Computed values

tetragonal SrNi₂As₂ [P4/nmm] was studied in DFT (PBEsol) (remark: doubtful: it includes the strain energy of another functional's geometry), where its ΔEf equals -0.67 eV atom⁻¹.
Within rev-vdW-DF2, trigonal Sn₄PtS₂Se₈ [P3m1] is found to have a ΔEf of -0.36 eV atom⁻¹.
BiSbSe3 [Cm] was studied in PBE+D3(BJ), where its ΔEf equals -0.29 eV atom⁻¹.
Within DFT (PBE), Tm6MnGe2S14 [P3] is found to have a ΔEf of -1.77 eV atom⁻¹.
Within DFT (r2SCAN), BaCaZr2O6 [Cmmm] is found to have a ΔEf of -3.52 eV atom⁻¹.
tetragonal HgBiO₂ [P4mm] was studied in PBE+D3(BJ), where its ΔEf equals -0.52 eV atom⁻¹.
Within DFT (PBEsol), Co5AuSn2 [Amm2] is found to have a ΔEf of 0.11 eV atom⁻¹.
tetragonal Y₂Sc₄GaN₇ [I4mm] was studied in PET-OMAD-S+D3(BJ) (machine-learned potential), where its ΔEf equals -1.80 eV atom⁻¹.